DFT results

Crystal, Space group, Case, Functional, Result
NbPtS₄, -, "ultrathin sheet, biaxial strain ε∥ = +1.2%", PBE, E(ε) − E(0) 2.157 meV per atom; avg. in-plane σ2D (tension > 0) 0.912 N/m
AuBiCuSn, #156, -, PBEsol, a-axis lattice constant 4.365 angstrom; unit cell dimension c 5.267 angstrom; ρ 11.24 g/cc; mean nearest-neighbour (NN) spacing 2.688 angstrom